First-principles data

bare NiAl (110) substrate, reacted O2 (split into 2 × O (on Al and Ni)), θ = 1.08 nm⁻² by r2SCAN on r2SCAN+rVV10 geometries (remark: other products may be lower) -> work function with the adsorbate 4.96 eV
corundum (aluminum oxide), N$_\text{O}$-N$_\text{O}$ associate, charge 0, atom: N with 1 N at 1.72 Å and 3 Al at 1.82 to 1.96 Å, part of the defect by r2SCAN -> Bader charge of N (ground state) -1.57 e
reactant complex of the gas-phase protolysis Rh(cod)Cp + HCl → Rh(cod)Cl + CpH, singlet; cod: 1,5-cyclooctadiene by PBE0-D3(BJ)//ωB97X-D3(BJ) (remark: not checked against measurements) -> enthalpy at 298 K relative to the separated reactants -29.6 kJ/mol
layered hexagonal (held flat) AlN with Be on 12.5% of the cation sites and Si on 12.5% of the cation sites, stress-free, one quasi-random Al36Be6Si6N48 cell by LDA (remark: not checked against measurements) -> energy relative to the wurtzite phase 232.7 meV per formula unit
unimolecular decomposition of MnO$_2$(g) to MnO(g) and O(g) by r2SCAN-D4//ωB97X-D3(BJ) (remark: not checked against measurements) -> bond dissociation energy at 0 K 4.68 eV
the gas-phase dissociative ionization e⁻ + CFI → CI + F⁺ + 2 e⁻ by B2GP-PLYP-D3(BJ)//ωB97X-D3(BJ) (remark: this method's mean absolute error is over its lab check's limit) -> thermochemical threshold energy at 0 K 22.21 eV
P21/c HfO$_2$ with 6.25% of the cations replaced by Er, charge-balanced by O vacancies at 1.56% site concentration, +2% biaxial strain relative to the polar phase's (111) plane, lowest-energy orientation for this phase, one Hf$_{30}$Er$_2$O$_{63}$ SQS cell by r2SCAN+rVV10 -> volume per cation site 33.53 Å³, mean in-plane stress (positive if tensile) -3.1 GPa
silica [P3$_1$21], low-quartz structure, shear plane (0001), shear direction [$\bar{1}$2$\bar{1}$0], all other stresses zero by PBEsol (remark: the structure may change to another form before the highest stress; the indices depend on the axes' setting, which may be turned 180° about c from the usual one; past the first instability in r2SCAN) -> true shear stress (at 24.5% shear strain) 11.6 GPa, true shear stress (at 25.4% shear strain) 11.4 GPa, true shear stress (at 26.2% shear strain) 10.9 GPa, true shear stress (at 28% shear strain) 9.92 GPa
RuBr$_3$ + Br⁺ + 2e⁻ channel in the electron ionization of gas-phase RuBr$_4$ by PBE0-D3(BJ)//ωB97X-D3(BJ) (remark: not checked against measurements) -> thermochemical threshold energy at 0 K 13.81 eV
isolated neutral Al–Ir atom pair, lowest state found, φ defined by V(r) = (Z_1Z_2e²/4πε_0r)φ(r) by scalar-relativistic r2SCAN (remark: not checked against measurements; lacks spin-orbit coupling, which matters here) -> screening function (0.9 Å apart) 0.0112, screening function (1 Å apart) 0.00778, screening function (1.1 Å apart) 0.00535, screening function (1.2 Å apart) 0.00360, screening function (1.3 Å apart) 0.00238, screening function (1.4 Å apart) 0.00152
carbon [Fd$\bar{3}$m], O$_\text{C}$-O$_\text{C}$ associate, most favourable atomic arrangement for each defect charge by DD-r2SCAN (remark: the spin is unsure) -> lowest principal value of the elastic dipole (positive if it expands the crystal) (charge 0) -8.5 eV, middle principal value of the elastic dipole (positive if it expands the crystal) (charge 0) 18.7 eV, highest principal value of the elastic dipole (positive if it expands the crystal) (charge 0) 42.8 eV
IGZO [P2/m], Ag$_\text{Ga}$, Ga and Zn ordered in rows, charge +1, spin 1/2, about Cs symmetry, nucleus: Zn with 4 O at 1.95 to 1.99 Å, 1.99 Å from the atom with the most spin, mean of 2 alike by DD-PBE0 on HSE06 geometries -> quadrupole coupling eQVzz/h of ⁶⁷Zn 11.0 MHz, net spin on the atom (in its Voronoi cell) 0.011 electrons